Relaxed structures from a DFT study of interstitial O near the interface of amorphous HfO2 on amorphous InGa3Zn2O8

They can include metastable forms and reference structures, such as a clean host or a free molecule. Learned potentials proposed many of the starting structures, and made any amorphous part.

A periodic cell (Ga30Hf40In10O161Zn20, charge +1, net moment 1 μB), relaxed in r2SCAN:
261
Lattice="11 0 0 0 11 0 0 0 25.96" pbc="T T T"
O 8.151 1.32 0.046
O 6.085 8.564 0.061
Ga 0.854 4.848 0.189
O 0.628 1.312 0.397
Ga 1.796 9.413 0.509
O 4.191 0.019 0.633
Zn 4.505 1.935 0.755
O 4.442 5.842 0.79
O 0.468 8.146 0.795
O 10.245 5.816 0.897
O 3.385 8.486 0.924
In 9.73 2.433 1.122
O 7.92 9.668 1.29
Zn 7.482 0.531 1.698
O 1.753 5.536 1.711
O 7.247 6.015 1.678
Zn 7.029 7.984 1.744
In 9.963 9.714 1.845
O 5.839 2.976 1.952
Ga 4.513 9.772 2.024
O 1.109 10.383 1.972
Ga 1.389 1.307 2.146
Zn 5.654 5.025 2.145
O 3.119 2.073 2.166
Ga 0.33 6.835 2.295
O 0.513 2.991 2.411
O 9.373 0.785 2.486
O 8.697 3.698 2.478
In 3.325 6.839 2.516
O 9.404 7.667 2.471
Ga 8.907 5.57 2.578
Zn 2.639 3.904 2.661
O 5.953 10.954 2.806
O 5.184 8.054 2.87
O 5.97 2.398 3.159
O 1.598 7.889 3.176
O 4.207 4.958 3.413
O 3.44 10.214 3.473
O 10.585 5.661 3.581
Zn 4.068 1.091 3.67
Ga 1.584 9.697 3.769
Ga 0.228 4.009 3.943
Zn 7.986 2.856 4.027
O 1.22 0.773 4.096
O 10.35 9.649 4.05
O 8.135 6.072 4.294
Ga 6.781 10.65 4.421
In 10.139 0.716 4.547
In 9.102 7.947 4.546
O 1.944 4.155 4.587
O 7.133 8.878 4.636
Ga 5.466 7.91 4.71
O 3.367 6.883 4.898
O 8.066 0.954 4.965
O 10.117 2.966 5.018
Ga 3.452 5.051 5.204
O 3.74 1.948 5.307
O 6.716 3.571 5.253
Ga 7.21 5.253 5.616
O 1.675 9.364 5.625
O 5.84 6.447 5.719
O 5.887 0.215 5.916
In 1.952 1.264 6.055
Zn 5.093 2.916 6.201
Ga 2.754 8.022 6.17
O 4.577 8.693 6.321
O 9.765 7.907 6.498
O 10.855 0.341 6.593
Zn 0.055 9.322 6.71
Ga 7.442 1.056 6.797
Ga 10.411 3.397 6.816
O 4.083 4.524 6.862
Ga 4.75 10.389 7.084
O 1.056 2.699 7.287
O 7.936 5.216 7.329
O 10.533 5.153 7.273
O 3.056 0.026 7.424
Zn 5.636 7.249 7.432
O 6.304 2.27 7.597
O 9.084 2.304 7.589
Ga 9.122 6.631 7.663
O 2.016 7.439 7.741
O 8.342 10.724 7.775
Ga 9.936 0.618 8.234
O 7.397 7.655 8.22
Zn 0.92 5.865 8.293
O 5.802 10.408 8.57
In 7.671 3.586 8.687
O 0.396 9.817 8.68
Ga 4.188 4.651 8.804
O 4.534 6.65 8.893
Ga 7.443 9.415 8.863
Ga 2.207 10.332 8.918
Zn 1.743 2.663 9.016
O 3.748 2.849 9.147
Zn 5.448 1.501 9.193
O 10.207 6.89 9.235
Ga 2.843 7.381 9.476
O 5.992 4.606 9.593
O 2.362 5.453 9.607
O 3.468 9.167 9.585
O 1.925 0.78 9.966
Ga 10.716 8.69 10.036
O 9.903 0.998 10.059
O 7.162 2.028 10.098
O 8.937 9.322 10.137
In 6.312 6.628 10.193
O 8.851 4.148 10.45
O 6.412 8.829 10.482
O 1.339 7.834 10.618
Ga 9.543 5.858 10.696
Ga 4.85 9.864 10.712
O 4.816 0.682 10.787
O 1.115 3.139 10.759
Ga 8.296 0.913 11.025
Zn 0.488 0.44 11.162
In 3.294 1.989 11.205
O 8.134 6.852 11.183
Ga 1.833 4.792 11.43
Zn 7.206 3.455 11.554
O 3.538 4.017 11.683
O 10.964 5.314 11.701
Ga 7.94 8.793 11.696
O 5.061 6.679 11.866
O 0.074 9.597 11.865
In 10.253 3.133 12.023
O 7.678 10.663 12.22
O 4.505 9.35 12.418
O 8.33 2.089 12.511
Ga 4.724 5.056 12.529
Ga 1.126 8.032 12.509
O 10.955 1.283 12.829
O 2.1 6.313 12.829
O 2.781 0.922 12.916
O 6.237 4.132 12.978
Zn 5.685 8.034 13.204
O 1.278 3.711 13.328
O 10.576 7.396 13.413
O 7.586 8.226 13.391
Zn 10.346 10.398 13.47
Zn 3.437 10.216 13.642
O 9.698 4.179 13.824
Hf 0.236 5.506 13.88
Hf 7.397 0.798 14.088
Hf 1.543 1.929 14.102
O 2.091 8.61 14.07
O 4.29 5.228 14.376
Zn 8.91 7.431 14.543
O 5.708 2.017 14.703
Hf 3.166 6.908 14.711
O 8.903 10.663 14.74
Hf 5.74 4.009 15.041
O 4.906 7.925 14.976
O 0.519 10.796 15.049
O 8.444 2.124 15.343
O 6.103 10.605 15.259
O 1.651 5.65 15.371
O 3.011 2.422 15.498
O 3.28 10.568 15.533
O 7.332 5.05 15.6
O 10.065 5.936 15.626
O 0.371 2.202 15.754
Hf 9.133 4.066 15.824
Hf 9.926 0.841 16.102
Hf 4.589 0.971 16.111
Hf 1.546 9.452 16.145
O 7.933 7.841 16.17
Hf 6.158 8.854 16.409
O 2.68 7.659 16.599
O 10.976 8.101 16.698
O 5.398 3.959 17.027
Hf 1.817 2.98 17.149
O 10.952 4.111 17.076
Hf 0.677 6.202 17.08
O 10.117 10.375 17.496
O 5.957 1.22 17.596
O 5.466 7.196 17.558
O 8.432 4.275 17.744
Hf 9.125 8.485 17.733
Hf 6.845 5.638 17.788
O 9.512 1.834 17.88
O 3.495 1.865 17.886
O 4.929 9.734 17.891
O 7.488 9.698 17.872
O 2.142 10.065 17.896
O 2.183 4.815 18.013
Hf 3.674 8.09 18.415
O 1.042 1.758 18.559
O 8.228 6.846 18.701
Hf 5.279 2.845 18.782
Hf 10.042 3.647 18.911
O 10.74 5.759 18.913
O 1.643 7.504 18.98
Hf 10.07 0.417 19.242
Hf 6.4 10.932 19.181
Hf 2.679 0.481 19.301
O 6.073 4.779 19.417
O 10.122 8.423 19.538
O 3.834 6.469 19.665
O 6.913 2.108 19.799
Hf 1.776 5.611 19.907
O 4.636 0.928 19.98
O 3.263 9.422 20.077
O 8.348 10.804 20.094
O 0.771 10.783 20.181
O 0.735 3.885 20.319
O 8.873 4.529 20.327
O 4.186 3.432 20.417
O 9.858 2.074 20.457
Hf 9.45 6.506 20.451
Hf 0.955 8.764 20.49
O 6.125 9.713 20.871
O 2.378 1.569 21.129
Hf 4.746 5.321 21.137
Hf 7.601 3.247 21.291
O 0.389 6.771 21.269
O 8.048 7.671 21.349
Hf 0.576 2.26 21.503
O 2.662 5.574 21.726
Hf 4.37 9.021 21.835
Hf 8.073 9.634 21.769
O 10.237 9.456 21.897
Hf 4.222 1.991 21.965
O 6.63 4.896 21.995
O 5.279 7.155 22.019
O 2.278 8.415 22.105
O 6.224 2.131 22.528
O 4.266 10.946 22.5
O 9.109 5.733 22.604
O 8.709 2.743 22.928
O 4.226 3.955 22.88
Hf 1.622 6.746 23.04
Hf 7.203 6.68 22.966
O 0.528 3.444 23.112
O 0.411 0.938 23.222
O 7.05 8.747 23.424
O 8.627 10.758 23.449
Hf 10.663 10.136 23.693
Hf 9.72 4.274 23.817
O 0.353 8.191 23.922
O 3.194 1.697 24.029
O 4.188 8.887 23.982
Hf 7.106 2.172 24.409
O 3.075 6.325 24.401
O 0.298 5.766 24.489
O 5.773 5.971 24.528
Hf 3.944 10.826 24.515
O 6.103 0.279 24.724
Hf 1.285 2.126 24.673
Hf 4.125 4.488 24.73
O 8.33 6.899 24.827
O 1.898 10.335 24.904
O 8.048 3.959 25.005
Hf 7.512 9.847 25.073
Hf 10.195 7.355 25.339
O 5.429 3.012 25.356
Hf 4.561 7.458 25.367
O 9.635 9.446 25.395
O 10.684 3.459 25.523
O 2.341 3.799 25.503
Zn 7.289 5.507 25.782

A periodic cell (Ga30Hf40In10O161Zn20), relaxed in r2SCAN:
261
Lattice="11 0 0 0 11 0 0 0 25.96" pbc="T T T"
O 6.296 8.363 0.008
Ga 0.885 4.819 0.166
O 1.323 1.283 0.386
Ga 1.796 9.333 0.549
O 4.27 10.986 0.648
O 4.505 5.733 0.738
O 0.583 7.969 0.77
O 10.262 5.788 0.941
O 3.45 8.452 0.911
Zn 4.745 1.88 0.986
In 9.595 2.441 1.033
O 7.654 9.922 1.371
O 1.822 5.442 1.685
O 7.17 5.854 1.71
Zn 7.228 0.814 1.755
Zn 7.073 7.946 1.792
In 9.754 9.828 1.82
O 0.976 10.337 1.944
O 6.199 2.609 2.144
Zn 5.694 4.567 2.082
Ga 4.468 9.764 2.084
Ga 0.486 6.729 2.249
Ga 1.468 1.252 2.307
O 3.196 2.027 2.266
O 9.062 7.755 2.332
O 0.518 2.9 2.355
In 3.454 6.752 2.448
O 9.293 0.867 2.472
Ga 8.886 5.593 2.525
O 8.873 3.707 2.562
Zn 2.647 3.839 2.686
O 5.2 8.069 2.874
O 5.74 0.031 3.014
O 1.682 7.815 3.145
O 4.236 4.902 3.387
O 3.283 10.176 3.443
O 10.585 5.739 3.547
Zn 7.527 2.848 3.63
Ga 1.461 9.606 3.739
Zn 4.09 0.985 3.768
Ga 0.136 3.999 3.837
O 10.284 9.636 3.991
O 1.156 0.712 4.128
O 8.166 6.035 4.287
In 10.053 0.784 4.508
O 1.877 4.206 4.53
In 9.057 7.931 4.488
Ga 6.74 10.609 4.484
Ga 5.429 7.849 4.717
O 7.092 8.847 4.695
O 7.994 0.95 4.945
O 3.431 6.869 4.888
O 10.219 2.938 5.031
O 6.586 3.539 5.108
Ga 3.424 5.021 5.161
O 3.671 1.937 5.319
Ga 7.204 5.173 5.547
O 1.597 9.281 5.597
O 5.872 6.406 5.723
O 5.852 0.206 5.983
In 1.889 1.217 6.064
Ga 2.739 7.996 6.144
Zn 5.043 2.903 6.193
O 4.557 8.666 6.341
O 9.725 7.887 6.455
O 10.799 0.314 6.566
Zn 10.999 9.306 6.699
Ga 7.43 1.088 6.772
Ga 10.427 3.393 6.796
O 4.035 4.517 6.845
Ga 4.726 10.349 7.125
O 1.036 2.649 7.322
O 10.524 5.138 7.293
O 7.926 5.176 7.27
Zn 5.648 7.207 7.419
O 3.014 10.973 7.41
O 6.295 2.307 7.578
O 9.073 2.306 7.566
Ga 9.107 6.602 7.62
O 2.018 7.422 7.731
O 8.299 10.743 7.787
Ga 9.91 0.626 8.213
O 7.394 7.633 8.232
Zn 0.911 5.87 8.292
O 5.766 10.385 8.622
In 7.679 3.593 8.674
O 0.38 9.809 8.668
Ga 4.185 4.654 8.784
O 4.534 6.642 8.889
Ga 7.435 9.404 8.862
Ga 2.184 10.313 8.924
Zn 1.753 2.654 9.028
O 3.755 2.853 9.146
Zn 5.451 1.519 9.182
O 10.19 6.894 9.209
Ga 2.842 7.376 9.463
O 5.997 4.609 9.583
O 2.358 5.452 9.604
O 3.456 9.16 9.594
O 1.938 0.769 9.973
O 9.9 1.002 10.043
Ga 10.706 8.686 10.022
O 7.167 2.032 10.081
O 8.934 9.323 10.134
In 6.316 6.629 10.193
O 8.854 4.153 10.438
O 6.419 8.82 10.49
O 1.326 7.834 10.603
Ga 9.546 5.864 10.677
Ga 4.863 9.879 10.686
O 4.83 0.701 10.788
O 1.123 3.136 10.766
Ga 8.296 0.917 11.015
Zn 0.482 0.453 11.152
In 3.303 1.994 11.21
O 8.139 6.849 11.19
Ga 1.836 4.799 11.423
Zn 7.203 3.461 11.539
O 3.538 4.025 11.681
O 10.97 5.325 11.681
Ga 7.946 8.794 11.696
O 5.066 6.694 11.867
O 0.079 9.613 11.855
In 10.255 3.141 12.014
O 7.682 10.67 12.215
O 4.521 9.377 12.404
O 8.332 2.098 12.497
Ga 4.721 5.071 12.524
Ga 1.133 8.051 12.495
O 10.965 1.297 12.826
O 2.104 6.331 12.816
O 2.796 0.941 12.928
O 6.224 4.128 12.963
Zn 5.687 8.057 13.206
O 1.28 3.731 13.328
O 10.58 7.42 13.395
O 7.59 8.235 13.39
Zn 10.36 10.408 13.468
Zn 3.459 10.232 13.643
O 9.697 4.205 13.794
Hf 0.238 5.533 13.861
Hf 7.401 0.806 14.085
Hf 1.553 1.95 14.104
O 2.102 8.631 14.057
O 4.287 5.251 14.368
Zn 8.911 7.452 14.551
O 5.716 2.026 14.697
Hf 3.169 6.934 14.709
O 8.912 10.68 14.734
Hf 5.728 4.021 15.033
O 4.907 7.954 14.979
O 0.524 10.807 15.047
O 8.454 2.144 15.325
O 6.115 10.62 15.273
O 1.646 5.681 15.354
O 3.021 2.454 15.498
O 3.296 10.589 15.534
O 7.315 5.078 15.562
O 10.055 5.969 15.597
O 0.389 2.206 15.758
Hf 9.115 4.101 15.787
Hf 9.929 0.861 16.101
Hf 4.598 0.999 16.118
Hf 1.554 9.471 16.147
O 7.932 7.887 16.174
Hf 6.153 8.876 16.439
O 2.677 7.677 16.6
O 10.975 8.127 16.698
O 5.402 3.942 17.014
O 10.944 4.139 17.04
Hf 0.674 6.226 17.07
Hf 1.818 3.01 17.152
O 5.452 7.197 17.548
O 10.107 10.397 17.496
O 5.947 1.206 17.616
O 8.417 4.289 17.692
Hf 6.833 5.654 17.788
Hf 9.125 8.505 17.752
O 9.496 1.844 17.875
O 3.49 1.888 17.89
O 4.93 9.724 17.937
O 7.485 9.712 17.915
O 2.147 10.098 17.886
O 2.172 4.855 18.003
Hf 3.658 8.104 18.435
O 1.026 1.797 18.553
O 8.216 6.862 18.688
Hf 5.282 2.852 18.791
Hf 10.025 3.665 18.872
O 10.726 5.797 18.883
O 1.633 7.545 18.995
Hf 10.051 0.428 19.247
Hf 6.407 10.945 19.243
Hf 2.674 0.505 19.307
O 6.046 4.802 19.395
O 10.116 8.467 19.559
O 3.82 6.49 19.686
O 6.917 2.109 19.797
Hf 1.766 5.654 19.913
O 4.632 0.93 19.988
O 3.243 9.437 20.097
O 8.36 10.818 20.148
O 8.819 4.534 20.23
O 0.762 10.812 20.162
O 0.706 3.932 20.272
O 4.192 3.448 20.416
Hf 9.452 6.498 20.436
O 9.818 2.107 20.452
Hf 0.942 8.8 20.541
O 6.152 9.746 20.962
O 2.37 1.64 21.075
Hf 4.737 5.324 21.161
Hf 7.631 3.247 21.295
O 0.392 6.798 21.267
O 8.075 7.694 21.333
Hf 0.552 2.305 21.454
O 2.641 5.583 21.74
Hf 8.152 9.638 21.848
Hf 4.373 9.037 21.853
Hf 4.205 2 21.975
O 6.634 4.888 21.968
O 5.311 7.17 22.023
O 10.288 9.511 21.966
O 2.275 8.432 22.159
O 9.13 5.665 22.442
O 6.218 2.121 22.492
O 4.19 10.947 22.497
O 4.245 3.971 22.879
Hf 7.246 6.66 22.932
O 8.652 2.83 22.996
O 0.492 0.908 23.082
O 0.414 3.491 23.063
Hf 1.615 6.757 23.071
O 7.277 8.675 23.531
O 8.695 10.776 23.545
Hf 10.708 10.183 23.814
O 3.143 1.706 23.947
Hf 9.621 4.401 23.922
O 0.257 8.178 23.945
O 4.317 8.919 24.003
Hf 7.068 2.158 24.404
O 3.11 6.367 24.389
Hf 1.226 2.196 24.522
O 0.308 5.763 24.511
O 5.809 5.941 24.473
Hf 3.888 10.851 24.529
O 6.033 0.279 24.639
O 8.509 6.402 24.709
Hf 4.136 4.479 24.755
O 1.915 10.159 24.885
O 8.088 3.806 25.224
Hf 7.482 9.96 25.177
Hf 4.64 7.449 25.348
O 5.403 2.984 25.39
O 2.329 3.828 25.392
Hf 10.167 7.337 25.399
O 10.733 3.424 25.545
O 9.561 9.349 25.555
O 10.992 0.865 25.822
Zn 7.187 5.407 25.817
O 8.1 1.177 25.907

A periodic cell (Ga30Hf40In10O161Zn20), relaxed in r2SCAN:
261
Lattice="11 0 0 0 11 0 0 0 25.96" pbc="T T T"
O 6.316 8.398 0.055
Ga 0.85 4.758 0.242
O 1.172 1.242 0.362
Ga 1.801 9.289 0.543
O 4.321 10.981 0.644
O 4.497 5.724 0.722
O 0.61 7.904 0.741
O 3.463 8.438 0.908
Zn 4.505 1.96 0.956
In 9.441 2.474 0.963
O 10.223 5.75 0.969
O 7.678 10.036 1.451
Zn 6.839 0.814 1.579
O 1.823 5.479 1.687
O 7.156 5.847 1.707
Zn 7.086 7.964 1.83
In 9.78 9.859 1.828
O 1.018 10.256 1.938
O 6.06 2.607 2.126
Zn 5.652 4.587 2.065
Ga 4.439 9.739 2.092
O 3.018 1.954 2.228
Ga 1.116 1.284 2.288
O 0.595 3.132 2.34
Ga 0.466 6.724 2.256
O 9.056 7.784 2.304
O 9.983 0.947 2.366
Ga 8.858 5.544 2.529
In 3.429 6.743 2.452
O 8.771 3.651 2.556
Zn 2.594 3.795 2.726
O 5.205 8.041 2.857
O 5.656 0.029 3.017
O 1.653 7.793 3.172
O 4.198 4.883 3.381
O 3.302 10.078 3.504
Zn 7.402 2.81 3.605
O 10.538 5.768 3.567
Zn 3.916 0.958 3.713
Ga 1.471 9.598 3.736
Ga 0.164 4.064 3.896
O 10.233 9.652 4.011
O 1.175 0.707 4.137
O 8.125 6.035 4.266
Ga 6.717 10.605 4.433
In 10.071 0.785 4.537
In 9.045 7.923 4.468
O 1.878 4.254 4.614
Ga 5.408 7.847 4.709
O 7.074 8.846 4.664
O 7.985 0.973 4.822
O 3.453 6.896 4.882
O 10.238 2.949 5.03
O 6.557 3.538 5.115
Ga 3.446 5.049 5.176
O 3.665 1.911 5.31
Ga 7.188 5.17 5.543
O 1.575 9.281 5.601
O 5.864 6.409 5.726
O 5.888 0.205 5.965
In 1.885 1.218 6.075
Ga 2.74 8.017 6.139
Zn 5.019 2.887 6.19
O 4.559 8.678 6.345
O 9.709 7.878 6.442
O 10.796 0.314 6.573
Ga 7.441 1.106 6.721
Zn 10.977 9.299 6.695
Ga 10.426 3.395 6.799
O 4.048 4.518 6.855
Ga 4.739 10.369 7.104
O 1.019 2.635 7.343
O 10.518 5.137 7.299
O 7.922 5.173 7.261
Zn 5.639 7.22 7.418
O 3.023 10.976 7.41
O 9.054 2.3 7.533
O 6.293 2.298 7.563
Ga 9.098 6.603 7.616
O 2.029 7.417 7.724
O 8.297 10.746 7.747
Ga 9.898 0.628 8.208
O 7.39 7.635 8.228
Zn 0.913 5.875 8.282
O 5.767 10.391 8.611
In 7.668 3.591 8.663
O 0.384 9.807 8.662
Ga 4.189 4.654 8.788
Ga 7.433 9.414 8.843
O 4.536 6.642 8.893
Ga 2.188 10.313 8.921
Zn 1.756 2.656 9.037
O 3.758 2.851 9.148
Zn 5.459 1.504 9.17
O 10.187 6.9 9.202
Ga 2.841 7.375 9.461
O 5.999 4.61 9.591
O 2.356 5.452 9.603
O 3.454 9.159 9.601
O 1.942 0.767 9.976
O 9.897 1.01 10.034
Ga 10.703 8.689 10.015
O 7.167 2.034 10.074
O 8.929 9.337 10.117
In 6.318 6.635 10.19
O 8.852 4.155 10.427
O 6.418 8.826 10.482
O 1.322 7.834 10.6
Ga 9.547 5.865 10.668
Ga 4.86 9.876 10.69
O 4.836 0.698 10.785
O 1.121 3.137 10.773
Ga 8.294 0.922 11.011
Zn 0.479 0.458 11.147
In 3.313 1.993 11.209
O 8.144 6.857 11.181
Ga 1.835 4.803 11.422
Zn 7.2 3.466 11.533
O 3.537 4.027 11.681
O 10.966 5.327 11.68
Ga 7.944 8.801 11.684
O 0.072 9.615 11.847
O 5.074 6.695 11.87
In 10.254 3.144 12.013
O 7.683 10.675 12.212
O 4.525 9.378 12.41
O 8.333 2.102 12.492
Ga 4.723 5.071 12.521
Ga 1.131 8.054 12.49
O 10.971 1.299 12.827
O 2.102 6.334 12.814
O 2.807 0.949 12.933
O 6.221 4.121 12.965
Zn 5.692 8.058 13.211
O 1.28 3.738 13.332
O 10.582 7.427 13.398
O 7.595 8.241 13.381
Zn 10.36 10.41 13.465
Zn 3.461 10.234 13.646
O 9.694 4.208 13.792
Hf 0.234 5.538 13.86
Hf 7.401 0.806 14.084
Hf 1.559 1.959 14.103
O 2.103 8.633 14.055
O 4.282 5.252 14.365
Zn 8.913 7.468 14.548
O 5.718 2.024 14.699
Hf 3.167 6.935 14.707
O 8.91 10.681 14.732
Hf 5.715 4.019 15.035
O 4.906 7.955 14.982
O 0.515 10.794 15.047
O 8.46 2.146 15.322
O 6.117 10.619 15.279
O 1.642 5.686 15.353
O 3.029 2.465 15.499
O 3.294 10.592 15.537
O 7.301 5.079 15.564
O 10.048 5.973 15.596
O 0.405 2.189 15.765
Hf 9.103 4.109 15.781
Hf 9.93 0.859 16.1
Hf 4.599 1 16.119
Hf 1.553 9.468 16.146
O 7.93 7.897 16.17
Hf 6.148 8.874 16.447
O 2.675 7.674 16.602
O 10.974 8.126 16.702
O 5.397 3.934 17.019
O 10.937 4.135 17.032
Hf 0.67 6.224 17.069
Hf 1.817 3.009 17.154
O 10.095 10.395 17.497
O 5.939 1.197 17.625
O 5.446 7.19 17.551
O 8.411 4.285 17.689
Hf 6.823 5.645 17.796
Hf 9.12 8.501 17.755
O 9.492 1.84 17.875
O 3.484 1.883 17.892
O 7.479 9.705 17.929
O 2.142 10.096 17.885
O 2.164 4.856 18.006
O 4.925 9.713 17.952
Hf 3.65 8.097 18.44
O 1.02 1.804 18.562
O 8.208 6.858 18.688
Hf 5.276 2.843 18.798
Hf 10.02 3.662 18.866
O 10.719 5.795 18.881
O 1.628 7.544 19.002
Hf 10.038 0.422 19.248
Hf 2.667 0.499 19.305
Hf 6.4 10.935 19.257
O 6.043 4.791 19.404
O 10.111 8.464 19.562
O 3.814 6.483 19.695
O 6.91 2.1 19.802
Hf 1.757 5.655 19.92
O 4.623 0.924 19.994
O 3.231 9.43 20.105
O 8.809 4.531 20.223
O 0.753 10.81 20.157
O 8.354 10.812 20.163
O 0.694 3.934 20.275
O 4.186 3.444 20.423
Hf 9.447 6.494 20.434
O 9.801 2.105 20.453
Hf 0.934 8.799 20.554
O 6.149 9.742 20.98
O 2.365 1.642 21.065
Hf 4.725 5.318 21.172
Hf 7.625 3.249 21.29
O 0.384 6.796 21.272
O 8.075 7.695 21.338
Hf 0.542 2.296 21.442
O 2.628 5.582 21.751
Hf 4.368 9.029 21.854
Hf 8.166 9.635 21.866
Hf 4.183 1.994 21.979
O 6.624 4.881 21.977
O 5.313 7.165 22.025
O 10.287 9.509 21.974
O 2.264 8.425 22.176
O 9.129 5.652 22.432
O 6.193 2.119 22.484
O 4.174 10.939 22.499
O 4.224 3.969 22.89
Hf 7.25 6.651 22.928
O 0.518 0.882 23.038
O 8.609 2.838 23.014
O 0.383 3.472 23.061
Hf 1.597 6.75 23.089
O 7.305 8.661 23.558
O 8.714 10.772 23.575
Hf 10.729 10.181 23.836
Hf 9.611 4.4 23.932
O 3.129 1.687 23.962
O 0.233 8.162 23.956
O 4.341 8.909 24.006
Hf 7.005 2.161 24.39
O 3.113 6.383 24.396
Hf 1.199 2.177 24.506
O 0.3 5.736 24.54
O 5.82 5.946 24.477
Hf 3.889 10.836 24.53
O 6.044 0.266 24.613
O 8.514 6.343 24.703
Hf 4.09 4.496 24.764
O 1.928 10.134 24.888
Hf 7.506 9.96 25.193
O 8.086 3.762 25.276
O 5.35 2.977 25.382
O 2.306 3.8 25.414
Hf 10.156 7.313 25.419
Hf 4.672 7.45 25.355
O 10.705 3.394 25.547
O 9.546 9.32 25.584
O 10.91 0.812 25.661
Zn 7.179 5.386 25.823
O 8.009 1.178 25.944
